Formula	Symmetry	Case	Theory	Near-Fermi-level density of states (DOS, window half-width ≈ 0.4 eV) [states/eV per atom]
CoNiSi4	R-3m	neutral Si-on-Co antisite, 24 atoms/cell	LDA	0.257